Calculations on orthorhombic Sr2ZrTiO6 in #38 with PBEsol yield a calculated smallest direct gap of 3.072 eV. With r2SCAN, we obtain for tetragonal GeAlAsSe in #123 a density of states within about 0.2 eV of the Fermi level of 0.176 states/eV per atom and a mean Fermi velocity of 10.21 10⁵ m/s.